Calculated properties

cubic AlP, substitutional Ru impurity at the Al site, q = +1, n$_{def}$ = 1 × 10²⁰ cm⁻³, no scattering by free carriers by PBEsol (partly with r2SCAN force constants) + T-matrix and Boltzmann transport (remark: the same calculation in r2SCAN missed its lab check on dopants that give free carriers; the defect's scattering is probably a little low) → k$_{L}$ (T = 300 K, boundary scattering length 20 nm) 9.20 W/m·K, k$_{L}$ (T = 300 K, boundary scattering length 100 nm) 17.3 W/m·K, k$_{L}$ (T = 300 K, boundary scattering length 1000 nm) 28.1 W/m·K
cubic BAs, substitutional Ni impurity at the B site, q = +1, n$_{def}$ = 1 × 10²⁰ cm⁻³, no scattering by free carriers by r2SCAN + T-matrix and Boltzmann transport (remark: this method missed its lab check on dopants that give free carriers; rough, as its electronic state depends on the k-points) → κ$_{lat}$ at 300 K with the defects modeled as pure mass disorder 304 W/m·K, κ$_{lat}$ at 300 K with the defect modeled as a pure force-constant perturbation 93.9 W/m·K
wurtzite AlN (space group #186), substitutional Co impurity at the Al site, 1 × 10^20 defects per cm^3, each with charge +1 and 5 unpaired electrons, no scattering by free carriers, mean over crystal directions by r2SCAN + T-matrix and Boltzmann transport (remark: this method missed its lab check on dopants that give free carriers; the defect's scattering is probably a little low; leaves out scattering by the defect's spin or reorientation) → k$_{L}$ (T = 300 K, boundary scattering length 20 nm) 29.1 W/m·K, k$_{L}$ (T = 300 K, boundary scattering length 100 nm) 61.9 W/m·K, k$_{L}$ (T = 300 K, boundary scattering length 1000 nm) 113 W/m·K
wurtzite ZnO, substitutional Ag impurity at the Zn site, charge state -1, free-carrier scattering neglected, defect concentration 1 × 10²⁰ cm⁻³, directionally averaged by HSE06 (partly with r2SCAN force constants) + T-matrix and Boltzmann transport (remark: the same calculation in r2SCAN missed its lab check on dopants that give free carriers) → κ$_{lat}$ at 300 K with the defects modeled as pure mass disorder 47.7 W/m·K
3C-SiC, substitutional Fe impurity at the C site, q = +3, spin moment 3 μB, Fe relaxed off-site into an interstitial-vacancy-like configuration, without phonon-carrier scattering by r2SCAN + T-matrix and Boltzmann transport (remark: this method missed its lab check on dopants that give free carriers; the defect's scattering is probably a little low; leaves out scattering by the defect's spin or reorientation; may not be converged in the phonon mesh) → k$_{L}$ (300 K, defect conc. 1e17 cm⁻³) 502 W/m·K, 300 K lattice thermal conductivity at a defect density of 1E18 cm-3 478 W/m·K, 300 K lattice thermal conductivity at a defect density of 1E19 cm-3 359 W/m·K, κ$_{ph}$ (T = 300 K, N$_{def}$ = 1 × 10²⁰ cm⁻³) 181 W/m·K
wurtzite InN, Fe in an interstitial position, 1 × 10^20 defects per cm^3, each with charge +2 and 4 unpaired electrons, no scattering by free carriers, mean over crystal directions by HSE06 (partly with r2SCAN force constants) + T-matrix and Boltzmann transport (remark: the same calculation in r2SCAN missed its lab check on dopants that give free carriers; the defect's scattering is probably a little low; leaves out scattering by the defect's spin or reorientation) → lattice thermal conductivity κ$_{L}$ at 300 K with the defect modeled as a massless force-constant perturbation 58.8 W/m·K
bromellite (BeO), substitutional Sb impurity at the Be site, charge state +3, free-carrier scattering neglected, defect concentration 1 × 10²⁰ cm⁻³, directionally averaged by r2SCAN + T-matrix and Boltzmann transport (remark: this method missed its lab check on dopants that give free carriers; the defect's scattering is probably a little low; its structure depends on the supercell's size) → k$_{L}$ (T = 300 K, boundary scattering length 20 nm) 36.4 W/m·K, k$_{L}$ (T = 300 K, boundary scattering length 100 nm) 65.2 W/m·K, k$_{L}$ (T = 300 K, boundary scattering length 1000 nm) 87.5 W/m·K
alpha-Ga2O3 (space group R-3c), Cl on O's site, charge +1, no free-carrier scattering, 1e20 defects/cm³, averaged over directions by PBEsol (partly with r2SCAN force constants) + T-matrix and Boltzmann transport (remark: the same calculation in r2SCAN missed its lab check on dopants that give free carriers) → κ$_{lat}$ at 300 K with the defects modeled as pure mass disorder 15.2 W/m·K
ZnTe (space group F-43m), Sb on Zn's site, charge +1, no free-carrier scattering, 1e20 defects/cm³ by PBEsol (partly with r2SCAN force constants) + T-matrix and Boltzmann transport (remark: the same calculation in r2SCAN missed its lab check on dopants that give free carriers; the defect's scattering is probably a little low; from a small supercell, whose images affect the defect strongly) → κ$_{lat}$ at 300 K with the defect modeled as a pure force-constant perturbation 7.75 W/m·K
zinc blende GaAs, substitutional Sn impurity at the As site, q = +1, S = 2/2, without phonon–carrier scattering, n$_{def}$ = 1×10²⁰ cm⁻³ by HSE06 (partly with r2SCAN force constants) + T-matrix and Boltzmann transport (remark: the same calculation in r2SCAN missed its lab check on dopants that give free carriers; the defect's scattering is probably a little low; leaves out scattering by the defect's spin or reorientation; rough, as its electronic state depends on the k-points) → κ$_{lat}$ at 300 K with the defect modeled as a pure force-constant perturbation 27.8 W/m·K
zinc-blende ZnSe (space group F-43m), Ge on Zn's site, charge +2, no free-carrier scattering, 1e20 defects/cm³ by r2SCAN + T-matrix and Boltzmann transport (remark: this method missed its lab check on dopants that give free carriers; the change in the bonds probably reaches beyond the atoms calculated) → κ$_{lat}$ at 300 K with the defects modeled as pure mass disorder 18.1 W/m·K
C (space group #227), substitutional Ca atom, charge-neutral by HSE06 (partly with r2SCAN force constants) + T-matrix and Boltzmann transport (remark: the same calculation in r2SCAN missed its lab check; rough, as it's largely extrapolated to long waves; rough, as its electronic state depends on the k-points) → κ$_{lat}$(300 K) at a defect concentration of 1×10²¹ cm⁻³ 187 W/m·K